Crystal  Case  Theory  Remark  ⟨d(In)⟩ in the domain interior [Å]  ⟨d(In)⟩ at the DW [Å]  Mean In bond length at the transition state for domain-wall motion [Å]
wurtzite InN, 180° domain wall, (10-10) wall plane  the zigzag inversion boundary IDB*  r2SCAN+rVV10  one structure has almost no gap  2.158  2.154  2.141